Q: What does rev-vdW-DF2//r2SCAN+rVV10 give for the reaction O-H* + HfCl4 → O-HfCl3* + HCl at a full inhibitor layer of butylphosphonic acid (bound by BuPO3H2 + OH* → PC4H10O3* + H2O; 3.4 per nm²) on OH-terminated amorphous TiO2 (4.1 OH nm⁻²) (surface cell area 1.46 nm²) (remark: not checked against measurements; a surface atom is drawn up, over an unknown barrier; one patch of a glass that a learned potential made; other bonds change too)?
A: The net reaction energy with reactants and products at infinite separation is 1.07 eV.

Task: estimate the optB88-vdW//rev-vdW-DF2 result for the reaction H2O* + Cl* → HCl* + OH* on Al-terminated θ-CuAl2(001) (remark: not checked against measurements).
Answer: reaction energy at infinite separation of the adsorbed species 0.50 eV

Q: What does r2SCAN+rVV10 give for the reaction O-H* + Ru(EtCp)2 → O-Ru(EtCp)* + EtCpH (Ru(EtCp)2 = bis(ethylcyclopentadienyl)ruthenium) at a full inhibitor layer of bis(dimethylamino)dimethylsilane (bound by SiMe2(NMe2)2 + H* → SiC4H12N* + C2H7N; 2.0 per nm²), less one molecule per cell, on β-Si3N4(0001) surface terminated with 6.0 OH nm⁻² and 6.0 NH nm⁻² (surface cell area 1.50 nm²) (remark: not checked against measurements; the slab has a lower form)?
A: The reaction energy with the products still adsorbed, referenced to the separated reactants is 0.25 eV and the net reaction energy with reactants and products at infinite separation is 1.91 eV.

Task: estimate the RPBE//r2SCAN+rVV10 result for the reaction As (adatom) + Sb (top layer) → As (top layer) + Sb (adatom) (an adatom's exchange into the top layer) on clean GaSb(110) (1.58 nm² cell) (remark: not checked against measurements).
Answer: ΔE_rxn -0.27 eV

Q: What does r2SCAN+rVV10 give for the reaction Si-C + H2 → Si-H + H-C of one molecule with one Si-C bond in hydrogenated amorphous silicon carbide (SiC:H) with 42% H (modelled as Si40C44H60) (at one 1.89 Å bond picked as typical, with the attacked Si bonded to 4 C, and the leaving C to 2 H and 2 Si at angles of 105°, 107° and 115° to the bond) (remark: this method missed its lab check on reaction energies; the glass is a bond-switching model)?
A: The reaction energy relative to the gas-phase molecule and the pristine glass (negative = exothermic) is 0.56 eV.

Task: estimate the r2SCAN+rVV10 result for the reaction O-GaMe2* → O-Ga(CH2)* + CH4 (hydrogen transfer between ligands; following O-H* + GaMe3 → O-GaMe2* + CH4; the grafted Ga is bonded to one O and one OH of the surface) on hydroxylated β-Ga2O3(010) surface (5.8 terminal OH nm⁻², 5.8 bridging OH nm⁻²) (1.37 nm² supercell) (remark: not checked against measurements; other bonds change too).
Answer: net reaction energy to the desorbed, separated products 0.23 eV, reaction energy ΔE before by-product desorption, products adsorbed 0.12 eV and desorption energy E_des (gaseous product) 0.11 eV

Q: What does rev-vdW-DF2 give for the reaction NH* + O* → OH* + N* on Si-terminated C54-TiSi2(111) (remark: not checked against measurements)?
A: The reaction energy at infinite separation of the adsorbed species is 0.36 eV.

Task: estimate the rev-vdW-DF2 result for F ligand loss on Al/Rh-terminated RhAl(110) (Al(CH3CH(CH2)CH3)F2* → Al(CH3CH(CH2)CH3)F* + F*) (remark: this method puts whole depositions too far uphill).
Answer: reaction energy at infinite separation of the adsorbed species 0.63 eV